First-principles data

Q: What does PET-OMat-S (machine-learned potential) give for bismuth at the tantalum position (3-fold site) in N3 Nb1 Ta2 (P-6, #174) (1 out of 12)?
A: The substitution energy is 5.25 eV.

Task: estimate the DFT (PBEsol) result for Nb1 O6 Sn1 Ta1(010) surface (Cm, #8) (5.8 Å thick).
Answer: calculated smallest direct gap 2.722 eV

In the lab, undoped ZnSe0.5Te0.5 (alloy, F-43m) shows a band gap of 2.12 eV.
Task: estimate the r2SCAN meta-GGA result for bromine at the tellurium position in Se1 Te1 Zn2 (I-42d, #122) (1 out of 8).
Answer: calculated widest gap near the Fermi level 1.616 eV and calculated gap between filled and empty levels 0.000 eV

Q: What does DFT (PBEsol) give for the (110) surface of HfZr4N (P-1) (3.7 Å film)?
A: The work function is 3.53 eV.

Task: estimate the DFT-LDA result for Cu1 Sn4(100) surface (P4/nbm, #125) (9.4 Å thick).
Answer: surface energy 0.72 J/m2

Task: estimate the DFT (PBEsol) result for Ir1 O3(11-20) surface (R-3c, #167) (7.2 Å thick).
Answer: surface energy 0.97 J/m2

Q: What does DFT-LDA give for Ca1 P4 Pd4 Sr3 (Pmm2, #25)?
A: The density of states within about 0.4 eV of the Fermi level is 0.468 states/eV per atom.

Task: estimate the DFT (PBEsol) result for Ag3 P1 S3 (R3c, #161).
Answer: volume 20.0 Å³/atom

Q: What does r2SCAN meta-GGA give for Ir4 Sc1 Ti2 V2 Y1 (C222, #21)?
A: The formation energy is -0.74 eV/atom.

Task: estimate the AM05 result for La2 Sn2 Sr1 (P4/mbm, #127).
Answer: lowest optical phonon at the zone centre (negative if imaginary) 22.60 cm⁻¹

Q: What does HSE06 hybrid DFT give for Cs1 Mg1 Te2 Tl1(010) surface (C2/m, #12) (9.4 Å thick)?
A: The ionization energy is 4.67 eV.

Q: What does vdW-DF3-opt1 give for phosphorus at the boron position (6-fold site) in B3 Ru2 (P63/mmc, #194) (1 out of 24)?
A: The density of states within about 0.4 eV of the Fermi level is 0.263 states/eV per atom.

Task: estimate the DFT (PBEsol) result for boron at the nitrogen position (next to 3 Hf and 3 Zr) in Hf3 N8 Ti1 Zr4 (R-3m, #166) (1 out of 16).
Answer: density of states within about 0.4 eV of the Fermi level 0.328 states/eV per atom

Task: estimate the DFT (PBEsol) result for the (110) surface of GaGe2Sb (I-42d) (6.3 Å film) (remark: doubtful).
Answer: work function 4.56 eV

Q: What does DFT-LDA give for Br1 Mn1 Sb1 Se2 (Pnma, #62) (remark: not the ground state)?
A: The net magnetic moment is 1.00 μB/atom.

Task: estimate the DFT (PBEsol) result for Co1 Ru2 Sc3 (C2/m, #12).
Answer: density of states within about 0.4 eV of the Fermi level 0.856 states/eV per atom